{"compound": "Re solute in Au at 400 K", "method": "r2SCAN", "ΔG_seg at grain boundaries [eV]": -0.074, "strongest segregation energy [eV]": -0.073, "volume increase per atom of solute in solid solution [Å3]": -1.558}
{"compound": "PtSi–Si(111) interface, with segregated Ba", "method": "r2SCAN", "interfacial energy [J/m2]": 0.59}
{"compound": "Si(110) with a rhombohedral LaAlO3(10-14) overlayer", "method": "r²SCAN+rVV10", "W_sep [J/m2]": 2.11, "shortest nearest-neighbor distance across the interface [Å]": 1.75, "interface dipole [eV]": -2.57}
{"compound": "amorphous SiO2/largely crystalline HfO2 with an oxide layer of 75% Dy and 25% Rb", "method": "r2SCAN", "remark": "a learned potential made the glass", "Vth shift [V]": -0.789, "added stack thickness Δt [Å]": 2.646, "energy per cation relative to the crystalline oxide [eV]": -0.557}
{"compound": "ZnCr2O4(110)/Cu3NbSe4(110) junction", "method": "r²SCAN+rVV10 with HSE06 band edges", "valence-band offset (ZnCr2O4 minus Cu3NbSe4) [eV]": -1.38, "conduction-band offset (ZnCr2O4 minus Cu3NbSe4) [eV]": 0.73}
{"compound": "TiGa3(101) with a V3Sb(110) overlayer", "method": "r²SCAN+rVV10", "W_sep [J/m2]": 4.66, "shortest nearest-neighbor distance across the interface [Å]": 2.45, "junction contact potential [eV]": -0.71}
{"compound": "GaP/GaP0.375As0.625 heterostructure on GaP(110)", "method": "HSE06+SOC", "conduction-band offset (GaP0.375As0.625 minus GaP) [eV]": -0.183, "valence-band offset (GaP minus GaP0.375As0.625) [eV]": -0.520, "calculated band gap of GaP [eV]": 2.218, "calculated band gap of GaP0.375As0.625 [eV]": 1.515}
{"compound": "Te in place of Si at the interface of TiSi(101) on Si(001)", "system": "1.69×10¹⁴ per cm²", "method": "HSE06", "remark": "a nearly equal site gives another shift; a lone dopant may differ; an idealized interface; the same calculation in r2SCAN failed its lab check", "n-type Schottky barrier ΦBn [eV]": 0.56, "hole barrier height [eV]": 0.60}
{"compound": "β-In0.25Al0.75GaO3/β-AlGaO3 heterostructure on β-Ga2O3(010)", "method": "a dielectric-dependent hybrid+SOC", "remark": "this method failed a lab check: barrier for holes", "valence-band offset (β-In0.25Al0.75GaO3 minus β-AlGaO3) [eV]": 0.026}
{"compound": "TiNi2Ga–SiGe(001) interface", "method": "r2SCAN", "interfacial energy [J/m2]": 0.47}
{"compound": "WO3(−101) covered by Fe(110)", "method": "r²SCAN+rVV10", "remark": "this method failed a lab check: a work of adhesion's change between two substrates", "W_sep [J/m2]": 1.36, "work of adhesion Wad (at most 2γ_metal) [J/m2]": 1.36, "Young's contact angle [°]": 121}
{"compound": "MgWO4(010) covered by Ti(0001)", "method": "r²SCAN+rVV10", "interfacial distance [Å]": 1.03}